Computed values

| Formula | Symmetry | Functional | Density of states within about 0.2 eV of the Fermi energy [states/eV per atom] | Largest atomic spin magnetic moment [μB] |
|---|---|---|---|---|
| GeNi5 | No. 65 | DFT-LDA | 1.368 | 0.000 |